Simulation summary

Formula; Space group; Method; Formation energy [eV/atom]
TiVO₄; I4₁md, no. 109; PBEsol; -2.79
Mg₂BeCd₃Te₆; P3m1, no. 156; PET-OMat-S (machine-learned potential); -0.53